crystal	symmetry	method	result	experiment
S2 Te2 Ti1 W1	P3m1	r²SCAN+D3(BJ)	crystal density 6.843 g cm⁻³; mean nearest-neighbor separation 2.527 Å; cell parameter a 3.432 Å; c lattice constant 13.11 Å; mean bond length between the W site and its 6 nearest neighbours 2.584 Å	-
As2 Ru3	P-3m1	DFT (r2SCAN)	crystal density 9.845 g cm⁻³; mean nearest-neighbor separation 2.420 Å; cell parameter a 3.959 Å; c lattice constant 5.630 Å; mean bond length between the As site and its 7 nearest neighbours 2.488 Å	-
Ta2 V5	I4/mmm	DFT (r2SCAN)	crystal density 9.932 g cm⁻³; mean nearest-neighbor separation 2.636 Å; cell parameter a 3.089 Å; c lattice constant 21.61 Å; mean bond length between the V site and its 8 nearest neighbours 2.630 Å	-
Al2 Bi1 O6 Sc1	R3	DFT (r2SCAN)	crystal density 6.444 g cm⁻³; mean nearest-neighbor separation 1.955 Å; cell parameter a 5.229 Å; c lattice constant 13.19 Å; average distance from Bi to its 6 nearest neighbors 2.379 Å; average distance from Sc to its 6 nearest neighbors 2.169 Å	-
AgBC4P2N2	Cmm2	DFT (r2SCAN)	crystal density 1.898 g cm⁻³; mean nearest-neighbor separation 1.456 Å; cell parameter a 8.186 Å; b-axis lattice constant 9.166 Å; c lattice constant 5.987 Å; average N nearest-neighbor distance 1.151 Å	-
Te1 Y2 Zn2	P-6m2	DFT (r2SCAN)	crystal density 5.939 g cm⁻³; mean nearest-neighbor separation 2.855 Å; cell parameter a 4.262 Å; c lattice constant 7.750 Å; mean bond length between the Zn site and its 3 nearest neighbours 2.461 Å	-
Fr2TlScCl6	Fm-3m	DFT (r2SCAN)	crystal density 4.406 g cm⁻³; mean nearest-neighbor separation 2.837 Å; cell parameter a 11.10 Å; mean bond length between the Sc site and its 6 nearest neighbours 2.491 Å	-
Al1 Li1 Se2	R-3m	DFT (r2SCAN)	crystal density 4.264 g cm⁻³; mean nearest-neighbor separation 2.611 Å; cell parameter a 3.685 Å; c lattice constant 19.06 Å; mean bond length between the Li site and its 6 nearest neighbours 2.751 Å	-
Ge1 Ir1 Pt1 Si1	Pmn2₁	DFT (r2SCAN)	crystal density 13.29 g cm⁻³; mean nearest-neighbor separation 2.435 Å; cell parameter a 3.603 Å; b-axis lattice constant 5.522 Å; c lattice constant 6.128 Å; mean bond length between the Pt site and its 10 nearest neighbours 2.693 Å	-
Ca1 Hf1 N2	R-3m	DFT (r2SCAN)	crystal density 6.435 g cm⁻³; mean nearest-neighbor separation 2.189 Å; cell parameter a 3.367 Å; c lattice constant 19.44 Å; mean bond length between the Ca site and its 2 nearest neighbours 2.181 Å	-
Ca1 Cd2 Na2 Te4	C2/m	DFT (r2SCAN)	crystal density 4.639 g cm⁻³; mean nearest-neighbor separation 2.926 Å; cell parameter a 17.24 Å; b-axis lattice constant 4.478 Å; c lattice constant 8.776 Å; conventional unit cell angle β 119.8 °	-
AlPd2	I4/mmm	DFT (r2SCAN)	crystal density 9.254 g cm⁻³; mean nearest-neighbor separation 2.562 Å; cell parameter a 2.944 Å; c lattice constant 9.933 Å; mean bond length between the Pd site and its 14 nearest neighbours 2.855 Å	AlPd2 (Pnma): density = 9.339 g/cm³ (X-ray)